formula  case  functional  ¹⁴N isotropic hyperfine coupling constant [MHz]  ¹⁴N anisotropic hyperfine constant b (A∥ = a + 2b) [MHz]  CQ(¹⁴N) [MHz]  local spin population from Voronoi analysis [electrons]
AlN (aluminium nitride)  zirconium–hydrogen defect pair (Zr_Al–H_i), charge -1, spin 1/2, about Cs symmetry, nucleus: N with 4 Al at 1.83 to 1.92 Å, 3.63 Å from the atom with the most spin  PBEsol on HSE06 geometries  14.2  0.81  -0.75  0.023